Simulation summary

clean (110) facet of W, reaction Ta(NMe2)5 → Ta(NMe2)4* + NMe2* (Ta(NMe2)5 = pentakis(dimethylamido)tantalum) at a full inhibitor layer of bis(dimethylamino)dimethylsilane (bound by SiMe2(NMe2)2 → SiC4H12N* + C2H6N*; 1.3 per nm²), in-plane cell area 1.48 nm² by rev-vdW-DF2//r2SCAN+rVV10 (remark: not checked against measurements; a product has no bond to the surface, and might desorb; the inhibitors move aside, over an unknown barrier) => energy of the adsorbed products relative to the separated reactants 0.63 eV
hydroxylated alpha-phase Al2O3 (0001) with 15.3 × 10¹⁴ bridging OH groups per cm², Mo atom (in Cl3HMoO; bonded to O and 3 Cl, and to O of the surface) of the adsorbed product of the step O-MoCl4* + H2O → O-MoCl3(OH)* + HCl (earlier: MoCl5 binds at O-H and loses Cl as HCl), at a coverage of 0.73/nm² by HSE06 ΔSCF on r2SCAN+rVV10 geometries (remark: its lab check passed, but had no case like this; its calibration, in a metal, may not carry over; the product may have lower forms; less sure, as electrons probably drifted into a level that the hole pulls down; about the mean of a spin-split line; functionals disagree widely; less sure for a transition metal in a compound) => Mo 3d5/2 binding energy (referenced to the vacuum level of the adsorbate-free surface, calibrated to one measured line) 236.72 eV
sublimation Zn2(C5H11N2)4(s) → Zn2(C5H11N2)4(g) (C5H11N2 has SMILES C=C(C)[N-]N(C)C), crystal type: molecular, space group: P21, formula units per primitive cell: 2 by r2SCAN+rVV10//rev-vdW-DF2 (remark: the same calculation in rev-vdW-DF2 missed its lab check on differences between like compounds) => sublimation energy excluding zero-point and thermal contributions 156.5 kJ/mol, approximate solid-to-gas enthalpy change at 298 K (static energy change − 2RT) 151.6 kJ/mol
hydrogenated amorphous silicon carbonitride (SiCN:H) with 39% H (modelled as Si36N22C28H54), one H2 molecule, at one cell's bottleneck, in a ring of 12 Si, 5 C and 7 N atoms, centred 1.75 Å from the nearest atom of the undisturbed glass, closest contact H to H 1.87 Å by transition-state theory on r2SCAN+rVV10 (remark: not checked against measurements; the glass is a bond-switching model; uncertain by an order of magnitude or more; a real film may be far more permeable) => log10 of that cell's dilute-gas permeability in mol/(m s Pa) at 25 °C -25.3, log10 of that cell's dilute-gas permeability in mol/(m s Pa) at 200 °C -20.6, log10 of that cell's dilute-gas permeability in mol/(m s Pa) at 400 °C -18.2
3C-SiC in F-43m, interstitial As, charge +5, no free-carrier scattering, 1e20 defects/cm³ by HSE06 (partly with r2SCAN force constants) + T-matrix and Boltzmann transport (remark: the same calculation in r2SCAN missed its lab check on dopants that give free carriers; the defect's scattering is probably a little low; may not be converged in the phonon mesh) => lattice thermal conductivity κL at 300 K for a boundary mean free path of 20 nm 23.9 W/(m·K), lattice thermal conductivity κL at 300 K for a boundary mean free path of 100 nm 45.3 W/(m·K), lattice thermal conductivity κL at 300 K for a boundary mean free path of 1000 nm 79.8 W/(m·K)
(10-14) MgCl2 surface, ligand transfer Cl* + Hhfac → hfac* + HCl, which hands hfac to a top Mg atom (originally bonded to 5 Cl), 1.56 nm² slab cell by rev-vdW-DF2//r2SCAN+rVV10 (remark: r2SCAN+rVV10 missed its lab check on barriers; a higher saddle may lie on the way; a lower path may exist; the barrier may be largely the molecule's release from another site; the saddle may be that of another motion) => forward activation barrier starting from the adsorbed reactant 0.71 eV, energy of the transition state relative to the isolated reactants 0.03 eV, activation energy of the reverse reaction, measured from the adsorbed products 0.13 eV, effective barrier including desorption, defined as the largest rise from any state to a later state 0.76 eV
TiN in Fm-3m, brittle cleavage parallel to the (311) crystallographic plane, cleaved along a stepped path, lateral cell parameters 5.18 Å, 5.98 Å and 107° by r2SCAN+rVV10 on r2SCAN geometries (remark: not checked against measurements; r2SCAN probably overstates the clean faces' magnetism) => Griffith work of fracture after relaxation (both fracture surfaces together, lowest-energy structure identified by r2SCAN) 5.57 J/m²
4H-SiC with SiO2 films on its polar faces (model 3), O atom (bonded to 2 Si at 1.62 to 1.63 Å with an angle of 125°; 5.0 Å into the amorphous SiO2 from the interface at the Si face (0001) of 4H-SiC) in a stack by DFT-HSE06 (remark: one small model of the interface) => oxygen partial atomic charge (IAO scheme, ground state) -0.93 e
uncovered (0001) face of cobalt, O atom (in Cl2MoO; bonded to Mo, and to 2 Co of the surface) of the adsorbed product of the step MoO2Cl2 → MoOCl2* + O*, at a coverage of 1.19/nm² by RPBE ΔSCF on r2SCAN+rVV10 geometries (remark: not checked against measurements; the product may have lower forms) => O 1s binding energy plus the adsorbate-free surface's work function minus the 1s binding energy of O bonded to Mo in gaseous MoO2Cl2 -2.79 eV
GaAs in F-43m, Na interstitial at the (111) coherent twin boundary, rotational twin, net charge +1, vs. its bulk ground-state site on whichever side of the polar twin plane is lower in energy by PBEsol on rescaled r2SCAN geometries (VASP) (remark: not checked against measurements; uncertain by about 0.005 eV from the potential step across the fault) => site energy E_site for a position adjacent to 3 As and 3 Ga, offset 0.1 Å from the middle of the fault toward the anion-polar face -0.418 eV
ZrO2 with the monoclinic P21/c structure and 6.25% cationic substitution by Ce, fully relaxed, single Zr30Ce2O64 SQS by DFT (LDA) => direction-averaged clamped-strain static permittivity 20.3, smallest principal static relative permittivity, strain-clamped 16.8, intermediate principal value of the clamped static dielectric tensor 21.0, largest eigenvalue of the static dielectric tensor at fixed strain 23.0
SiOCH, modeled as methylated amorphous SiO2 with 2.8 Si-CH3 and 1.4 OH per nm², reaction C5H10F3OSi* + H* → C5H11F3OSi at a full inhibitor layer of (dimethylamino)dimethyl(3,3,3-trifluoropropyl)silane (bound by SiMe2(C2H4CF3)(NMe2) + H* → SiC5H10F3* + C2H7N; 0.7 per nm²), in-plane cell area 1.45 nm² by rev-vdW-DF2//r2SCAN+rVV10 (remark: r2SCAN+rVV10 missed its lab check on layers' densities and losses; a higher saddle may lie on the way; from a constrained structure, not a true saddle; one patch of a glass that a learned potential made; the saddle may be that of another motion; the slab may have a lower form) => Ea 5.66 eV
Hf(N(CH3)2)2 adsorbed on Si-terminated HfSi(210) (axes b < c < a) by RPBE//rev-vdW-DF2 (remark: the same calculation in rev-vdW-DF2 missed its lab check) => formation energy w.r.t. Hf(s) + CH4(g) + NH3(g) + H2(g) 3.59 eV
gas-phase dissociation i-C4H10 → tBu + H, parent molecule: isobutane by B2GP-PLYP-D3(BJ)//ωB97X-D3(BJ) (remark: not checked against measurements) => BDE(0 K) 3.97 eV
wurtzite Al0.67Sc0.33N doped with Ge (18.8% of cation sites), charge-compensated by cation vacancies (6.25% of cation sites), fully relaxed, single Al20Sc16Ge9N48 SQS by r2SCAN+rVV10 => average Born effective charge of Al perpendicular to the c axis 2.70 e, Z*33(Al), mean, with axis 3 along c 2.72 e, average Born effective charge of Sc perpendicular to the c axis 3.07 e, Z*33(Sc), mean, with axis 3 along c 3.39 e, average Born effective charge of Ge perpendicular to the c axis 3.19 e, Z*33(Ge), mean, with axis 3 along c 3.44 e
amorphous In-Ga-O with In:Ga = 1:1, O atom (neighbours Ga at 1.83 Å (which has 4 O), Ga at 1.83 Å (4 O), In at 2.11 Å (6 O)), quenched structure 1, no defects, broadening of 1 eV, energy axis shifted so the ZnO peak matches experiment by r2SCAN with half a core hole (remark: such values missed their lab check; a learned potential made the glass) => oxygen K-edge photoabsorption onset (defined by σ reaching 0.25 Mb) 532.90 eV, O K-edge XAS centroid (528–548 eV) 539.08 eV, energy of the sole O K-edge XANES peak 535.2 eV
O at the Mo(110)/TaN(0001) coincidence interface with N-terminated WC-type TaN, Γ = 1/1.05 atoms/nm², 15:14 interface supercell, twisted by 0.4°, TaN lattice strained 1.4% and -0.7% by RPBE (remark: not checked against measurements; an idealized interface, with no sites tried inside the TaN) => solute trapping energy at the most stable trap site relative to an interstitial site in bulk Mo, negative if trapped -2.11 eV
formation of [Hf(C3H2O4)(OH)2(H2O)4] from [Hf(OH)4(H2O)2] and C3H4O4 in aqueous solution, ligand, in any protonation state: malonate by ωB97M-V/SMD//B3LYP-D4 with 12 explicit outer waters (remark: not checked against measurements, and ωB97M-V/SMD's mean absolute error on binding constants is 1.8 log units) => log_10 K (25 °C) 9.8, standard molar Gibbs energy of reaction at 25 °C -55.9 kJ/mol
baddeleyite (ZrO2), substitutional Ti impurity at the Zr site (Ti(Zr)) by DD-RSH-CAM (remark: this method missed its lab check on levels) => emission bandwidth at 300 K for hole capture by a center of charge -1 0.72 eV
bare, unpassivated amorphous InGaZnO4, surface Zn atom (bonded to 3 O, and to N of the adsorbate; 1.5 Å below the adsorbate-free surface's top heavy atom) beside intact adsorbed Hf(NMe2)4, at a coverage of 0.86/nm² by r2SCAN+rVV10 (remark: one small patch, and a learned potential made the glass; partly dissociated, with a bond stretched by over 18%) => Zn-O bond length (min) 1.96 angstrom, longest Zn–O bond 2.02 angstrom, surface–adsorbate Zn–N bond length 2.05 angstrom
gaseous AlHEt, name: ethylhydridoaluminium by binary-encounter-Bethe (BEB) theory on Hartree-Fock orbitals with an ωB97M-V threshold (remark: not checked against measurements) => total ionization cross section at an incident electron energy of 8 eV 0.214 Å², total ionization cross section at an incident electron energy of 10 eV 0.703 Å², total ionization cross section at an incident electron energy of 12 eV 1.30 Å², total ionization cross section at an incident electron energy of 15 eV 2.44 Å², total ionization cross section at an incident electron energy of 20 eV 4.77 Å², total ionization cross section at an incident electron energy of 30 eV 7.69 Å²
bare Ru(0001), surface Ru atom (bonded to 9 Ru, and to N of the adsorbate; level with the adsorbate-free surface's top heavy atom; one of 2 alike) beside intact adsorbed N2H4, coverage 0.99 per nm² by r2SCAN ΔSCF on r2SCAN+rVV10 geometries => EB(Ru 3d5/2) (EF = 0, calibrated to one experimental line) 279.82 eV, Ru 3d5/2 BE shift from the substrate signal -0.17 eV, initial-state Ru 3d5/2 chemical shift referenced to the substrate signal -0.16 eV, relaxation contribution to the Ru 3d5/2 chemical shift with respect to the substrate peak -0.01 eV
wurtzite-structure AlN with 16.7% of its cation sites occupied by Y, (0001) film, -2% biaxial strain, Al40Y8N48 SQS cell, homogeneous polarization switching via the h-BN-like structure by DFT (LDA) => Psp (half the switching charge along c) 132.3 μC/cm²
InP in F-43m, Ti_In at the (111) CTB, rotational twin, charge state +1 by HSE06 on r2SCAN geometries (VASP) (remark: not checked against measurements; uncertain by about 0.005 eV from the potential step across the fault) => dopant segregation energy at the site closest to the fault plane, taken from the side of the polar fault with the lower dopant energy, negative values meaning segregation is favored -0.025 eV